DFT results

At the LC-ωPBE-D3(BJ)/SMD//B3LYP-D4 level, rupture of the Si–O linkage of Si(CH2CH2CF3)(CH3)2–OSiH3 by aqueous H3PO4, as a cluster model of a silylated oxide or low-k film (3 further explicit waters, etchant at 1 mol/L, direct path with no adduct) (remark: this method missed its lab check) shows a free energy of activation ΔG_act (25 °C, max. rise from reactants or any prior minimum) of 104.4 kJ/mol and a log10 of the reaction rate per bond in 1/s from the Eyring equation at 25 °C with 1 M etchant of -5.5.

According to PBE0-D3(BJ)/SMD//B3LYP-D4, the aqueous reaction in which the ClO⁻ anion oxidizes the silicon–germanium bond of the SiGe model cluster SiH(OH)2-GeH3 (3 further explicit waters, etchant at 1 mol/L, multistep oxidation) (remark: this method missed its lab check; only the oxidant's O transfer was searched, and its Cl transfer may be much faster; ωB97M-V's barriers for Ge and SiGe are far above those from measured etch rates) has a free energy of activation ΔG_act (25 °C, max. rise from reactants or any prior minimum) of 36.6 kJ/mol and a log10 of the reaction rate per bond in 1/s from the Eyring equation at 25 °C with 1 M etchant of 6.4.

At the PBE0-D3(BJ)/SMD//B3LYP-D4 level, the combined attack of HF and H3O⁺ in water that cleaves the Nb–N bond of the oxidized niobium nitride surface model NbO(OH)2-NHNbO(OH)2 (3 further explicit waters, etchant at 1 mol/L, its parts already together, a path on which the metal first binds the new group) (remark: this method missed its lab check; the metal has fewer neighbors than in many solids, so may react far more easily than its film; the metal may hold too few waters; ωB97M-V's barriers on metals are below measured ones; forms with a further bridge, which can be much lower, were left out) shows a free energy of activation ΔG_act (25 °C, max. rise from reactants or any prior minimum) of 29.0 kJ/mol and a log10 of the pseudo-first-order Eyring rate constant per bond in s⁻¹ at 25 °C and 1 mol/L preassociated etchant of 7.7.

At the ωB97M-V/C-PCM//B3LYP-D4 level, the aqueous cleavage of the Si-Si bond of SiH(SiH3)F-SiH3 (a cluster model of silicon) by OH⁻ (3 further explicit waters, etchant at 1 mol/L, an alternative to the lowest path found, associative path) (remark: this method missed its lab check) shows a free energy of activation ΔG_act (25 °C, max. rise from reactants or any prior minimum) of 29.7 kJ/mol.

At the PBE0-D3(BJ)/SMD//B3LYP-D4 level, the edge-site SiH2-Si bond of a Si10 cluster model of H-terminated Si(100), oxidized in water by a CH3CO3H + HF mixture (3 further explicit waters, etchant at 1 mol/L, its parts already together, an alternative to the lowest path found, one-step oxidation) (remark: this method missed its lab check) shows a free energy of activation ΔG_act (25 °C, max. rise from reactants or any prior minimum) of 107.2 kJ/mol.

According to ωB97M-V/SMD//B3LYP-D4, the breaking of the Si-N bond by H2F3⁻(aq) in SiN_x modeled as the cluster Si(NH2)(OH)2-NH2 (3 further explicit waters, etchant at 1 mol/L, associative path) (remark: this method missed its lab check; ωB97M-V's Si-N barriers are far below those from measured etch rates) has a free energy of activation ΔG_act (25 °C, max. rise from reactants or any prior minimum) of 32.9 kJ/mol, a log10 of the reaction rate per bond in 1/s from the Eyring equation at 25 °C with 1 M etchant of 7.0 and a log10 of the dilute-limit bimolecular TST rate constant per bond in M⁻¹ s⁻¹ at 25 °C of 9.7.

At the PBE0-D3(BJ)/SMD//B3LYP-D4 level, the aqueous cleavage of the Si-O bond of Si(OH)3-OAl(OH)3⁻ (a cluster model of a silicate of Al) by HF with H3O⁺ (3 further explicit waters, etchant at 1 mol/L, its parts already together, an alternative to the lowest path found, associative path) (remark: this method missed its lab check; the metal has fewer neighbors than in many solids, so may react far more easily than its film; the metal may hold too few waters; forms with a further bridge, which can be much lower, were left out) shows a free energy of activation ΔG_act (25 °C, max. rise from reactants or any prior minimum) of 53.6 kJ/mol.

According to ωB97M-V/C-PCM//B3LYP-D4, the rupture of the Zr–O linkage of ZrF3–OSi(OH)3 (a molecular model of zirconium silicate) on reaction with H3PO4 in water (3 further explicit waters, etchant at 1 mol/L, a path on which the metal first binds the new group) (remark: this method missed its lab check; the metal has fewer neighbors than in many solids, so may react far more easily than its film; the metal may hold too few waters; ωB97M-V's barriers on metals are below measured ones; forms with a further bridge, which can be much lower, were left out) has a free energy of activation ΔG_act (25 °C, max. rise from reactants or any prior minimum) of 34.3 kJ/mol and a log10 of the reaction rate per bond in 1/s from the Eyring equation at 25 °C with 1 M etchant of 6.8.

According to LC-ωPBE-D3(BJ)/SMD//B3LYP-D4, the aqueous cleavage of the Si-O bond of SiH(CH3)2-OSiH3 (a cluster model of a silylated oxide or low-k film) by acid hydrolysis with H3O⁺ (3 further explicit waters, etchant at 1 mol/L, associative path) (remark: this method missed its lab check; probably too high, as the hydronium must stay beside the bond) has a free energy of activation ΔG_act (25 °C, max. rise from reactants or any prior minimum) of 87.3 kJ/mol and a log10 of the reaction rate per bond in 1/s from the Eyring equation at 25 °C with 1 M etchant of -2.5.

At the r²SCAN-D4/SMD//B3LYP-D4 level, the Si–N bond-breaking reaction of Si(NH2)2(OH)-N(SiH3)2 (a cluster representing silicon nitride) with HF and HCl in water (3 further explicit waters, etchant at 1 mol/L, its parts already together, associative path) (remark: this method missed its lab check; probably overstates the barrier, as another protonated group would leave first; ωB97M-V's Si-N barriers are far below those from measured etch rates) shows a free energy of activation ΔG_act (25 °C, max. rise from reactants or any prior minimum) of 51.8 kJ/mol and a log10 of the pseudo-first-order Eyring rate constant per bond in s⁻¹ at 25 °C and 1 mol/L preassociated etchant of 3.7.

At the ωB97M-V/SMD//B3LYP-D4 level, the aqueous cleavage of the Si-O bond of SiF-O at a corner of the cube Si8O12, whose other corners bear H (a cluster model of SiO2) by water (3 further explicit waters, in pure water, associative path) (remark: this method missed its lab check) shows a free energy of activation ΔG_act (25 °C, max. rise from reactants or any prior minimum) of 65.2 kJ/mol and a log10 k (Eyring, per bond, k in s⁻¹, 25 °C, pure water) of 1.4.

According to PBE0-D3(BJ)/SMD//B3LYP-D4, the aqueous cleavage of the Si-C bond of Si(OH)2F-CH2SiH3 (a cluster model of SiC or SiCO) by NH2O⁻ (3 further explicit waters, etchant at 1 mol/L, an alternative to the lowest path found, associative path) (remark: this method missed its lab check) has a free energy of activation ΔG_act (25 °C, max. rise from reactants or any prior minimum) of 146.3 kJ/mol.

According to r²SCAN-D4/SMD//B3LYP-D4, the aqueous cleavage of the Si-Br bond of Si(SiH3)3-Br (a cluster model of silicon after a halogen's etch) by HO2⁻ (keeping its O-O bond) (3 further explicit waters, etchant at 1 mol/L, an alternative to the lowest path found, associative path) (remark: this method missed its lab check; rough, as a constrained structure stands in for a saddle) has a free energy of activation ΔG_act (25 °C, max. rise from reactants or any prior minimum) of 24.8 kJ/mol.

At the PBE0-D3(BJ)/SMD//B3LYP-D4 level, the aqueous cleavage of the Ge-Si bond of Ge(OH)-Si at a corner of a ten-atom cage cut from silicon and capped with H, as on a (111) face, with Si elsewhere (a cluster model of SiGe) by water (3 further explicit waters, in pure water, direct path with no adduct) (remark: this method missed its lab check; ωB97M-V's barriers for Ge and SiGe are far above those from measured etch rates) shows a free energy of activation ΔG_act (25 °C, max. rise from reactants or any prior minimum) of 147.1 kJ/mol and a log10 k (Eyring, per bond, k in s⁻¹, 25 °C, pure water) of -13.0.

According to ωB97M-V/C-PCM//B3LYP-D4, the aqueous cleavage of the Si-F bond of Si(SiH3)3-F (a cluster model of silicon after a halogen's etch) by HO2⁻ (keeping its O-O bond) (3 further explicit waters, etchant at 1 mol/L, an alternative to the lowest path found, associative path) (remark: this method missed its lab check; rough, as a constrained structure stands in for a saddle) has a free energy of activation ΔG_act (25 °C, max. rise from reactants or any prior minimum) of 39.3 kJ/mol.

According to ωB97M-V/C-PCM//B3LYP-D4, the Si-H cleavage reaction between F⁻(aq) and the Si(SiH3)(SnH3)(OH)-H cluster model of SiGeSn (3 further explicit waters, etchant at 1 mol/L, associative path) (remark: this method missed its lab check) has a free energy of activation ΔG_act (25 °C, max. rise from reactants or any prior minimum) of 79.6 kJ/mol and a log10 of the reaction rate per bond in 1/s from the Eyring equation at 25 °C with 1 M etchant of -1.1.